{"compound": "gaseous AuF⁻", "system": "doublet, anion of: gold monofluoride", "method": "ωB97X-D3(BJ)", "Hirshfeld charge on Au [e]": -0.46, "Hirshfeld charge on F [e]": -0.54, "Hirshfeld ρs(Au)": 0.87, "Hirshfeld ρs(F)": 0.13}
{"compound": "gas-phase reaction MoH2Cp2 + B(OH)(OSiH3)2 → MoH(OB(OSiH3)2)Cp2 + H2", "system": "second reactant: a molecular model of boron's hydroxyl; surface modeled: silica", "method": "transition-state theory with Eckart tunneling on r2SCAN-D4//ωB97X-D3(BJ)", "remark": "not checked against measurements", "decadic logarithm of the reaction rate constant in cm³ per molecule per second at 100 °C in the high-pressure limit": -37.7, "decadic logarithm of the reaction rate constant in cm³ per molecule per second at 200 °C in the high-pressure limit": -32.9, "decadic logarithm of the reaction rate constant in cm³ per molecule per second at 300 °C in the high-pressure limit": -29.8, "decadic logarithm of the reaction rate constant in cm³ per molecule per second at 400 °C in the high-pressure limit": -27.5}
{"compound": "gas-phase dissociation Ga(C5Me5)Me⁺ → Ga(C5Me5) + CH3⁺", "method": "ωB97M-V//ωB97X-D3(BJ)", "remark": "not checked against measurements", "dissociation energy at 0 K [eV]": 5.25}
{"compound": "Ru(0001) slab with an ordered (2×2) overlayer of O adatoms in threefold hcp positions (¼ monolayer)", "system": "N atom (bonded to 3 H, and to Ru of the surface) of intact adsorbed NH3, coverage = 0.99/nm2", "method": "PBEsol ΔSCF on r2SCAN+rVV10 geometries", "N 1s core-level binding energy (CLBE, Fermi-level reference, aligned to one measured peak) [eV]": 400.06}
{"compound": "amorphous SiO2 with 4.1 OH per nm²", "system": "N atom (in C5H9N2, which has no bond to the surface; bonded to 3 C; one of 2 alike) of reacted 1,3-dimethylimidazol-2-ylidene (turned into C5H9N2 (with H from the slab, with no bond to the surface)), coverage 0.69 per nm²", "method": "PBEsol ΔSCF on r2SCAN+rVV10 geometries", "remark": "not checked against measurements; one small patch, and a learned potential made the glass; the surface is metastable, as it has a lower form; other products may be lower", "core-level N 1s binding-energy shift (relative to N bonded to 3 C in gaseous IMe) [eV]": 1.73}
{"compound": "gaseous [InH3]2", "system": "name: indium trihydride dimer", "method": "binary-encounter-Bethe (BEB) theory on Hartree-Fock orbitals with an ωB97M-V threshold", "remark": "not checked against measurements", "maximum total electron-impact ionization cross section [Å²]": 10.1, "peak position of the electron-impact ionization cross section [eV]": 72}
{"compound": "m-ZrO2", "system": "N_O-Cl_O complex, charge +3, at a 3-fold site of O, C1 symmetry, local vibrational mode: the only one, mainly a stretch of O-N", "method": "HSE06 at r2SCAN's lattice", "remark": "its lab check passed, but had no case like this", "harmonic vibrational wavenumber [cm⁻¹]": 1078}
{"compound": "gaseous WH2Cl2", "system": "name: dichlorodihydridotungsten", "method": "binary-encounter-Bethe (BEB) theory on Hartree-Fock orbitals with an ωB97M-V threshold", "remark": "not checked against measurements; Hartree-Fock's electronic state may differ from DFT's", "maximum total electron-impact ionization cross section [Å²]": 11.4, "peak position of the electron-impact ionization cross section [eV]": 71}